Calculated properties

HISS gives RuRh3(0001) in P63/mmc (8.6 Å thin film) a density of states within about 0.2 eV of the Fermi level of 0.931 states/eV per atom. TASK predicts that a sheet of HfTiSnS6 in Cm (2 layers) has a mean electron mass of 0.60 electron masses. PET-OMat-S (machine-learned potential) predicts that a neutral B vacancy in Ti2TaB6 in P-31m (27-atom cell, from the pure elements) has a defect formation energy of 2.19 eV. r2SCAN+SOC gives lutetium monosilicide in P21/m a density of states within about 0.4 eV of the Fermi level of 0.425 states/eV per atom. HSE gives Mg7PbGe4 in Cm (distant pair) a density of states within about 0.4 eV of the Fermi level of 0.189 states/eV per atom. r2SCAN+rVV10 gives a Ge-for-Ga substitution (Ge_Ga) in BaMnGa3 in P4/mmm (site fraction 1/18) (remark: doubtful) a substitution energy of -0.19 eV. HISS+SOC gives the (100) surface of LaTiO3 in C2/m (13.1 Å film) (remark: doubtful: it includes the strain energy of another functional's geometry) a surface energy of 0.58 J/m². GGA-PBEsol gives a slab cut parallel to the (100) plane of Sc2Pt2Ga (roughly 8 angstroms thick, using the ordered phase's crystallographic axes, outermost gallium atoms replaced by indium) a calculated band gap of 0.00 eV. r²SCAN gives Cu substituting for Pt in PtPd6Au in P4/mmm (1 in 4) a substitution energy of -0.21 eV. LDA gives BaZnGa in Pnma a density of states within about 0.4 eV of the Fermi level of 0.656 states/eV per atom. MS1 predicts that a C-for-N substitution (C_N) (next to 4 Ti and 2 Zr) in ordered Zr0.25Ti0.75N in I4/mmm (site fraction 1/16) (remark: doubtful: it includes the strain energy of another functional's geometry) has a substitution energy of 1.54 eV. PET-OMat-S (machine-learned potential) gives NiCu3Ru5 in Imm2 a transverse speed of sound in a polycrystal of 3.025 km/s and an elastic Debye temperature of 428.9 K. LDA gives a neutral S-on-Se antisite (next to 4 Zn) in HgZn5S4Se2 in P1 (24-atom cell, from the pure elements) (remark: doubtful: it includes the strain energy of another functional's geometry) a defect formation energy of -0.24 eV. HSE predicts that Ru2IrSi3(101) in P4/mmm (8.4 Å thin film) has a density of states within about 0.2 eV of the Fermi level of 0.303 states/eV per atom. LDA predicts that a slab cut parallel to the (0001) plane of elemental iron (roughly 8 Å in thickness, outermost Fe sites occupied by In) has a density of states within about 0.2 eV of the Fermi level of 1.044 states/eV per atom, a spin polarisation near the Fermi level of -3.27 % and a largest spin moment on one atom of 0.683 μB. r2SCAN+rVV10 gives a Ge-for-Si substitution (Ge_Si) (6-fold site) in Ni3Si4 in R-3m (site fraction 1/16) a density of states within about 0.4 eV of the Fermi level of 0.299 states/eV per atom.